crystal	symmetry	theory	cell volume per atom [A^3/atom]
tetragonal Al2CoRu	P4/mmm, #123	DFT-r2SCAN	12.4